An O atom (bonded to 2 Ga and 1 Zn; 3.08 Å from the defect) at an O vacancy holding two H (charge 0; as two H on metals; the missing O was bonded to 1 In, 1 Ga and 1 Zn; nearest metals Zn at 2.6 Å, In at 2.6 Å, Ga at 2.7 Å, Zn at 2.9 Å and Zn at 3.2 Å) in low-density amorphous structure of InGaZnO4 at 5.53 grams per cubic centimetre was studied in r2SCAN meta-GGA (remark: such values missed their lab check; a learned potential made the glass), where its ¹⁷O quadrupole coupling constant (C_Q) equals 5.19 MHz and its electric field gradient asymmetry parameter equals 0.82.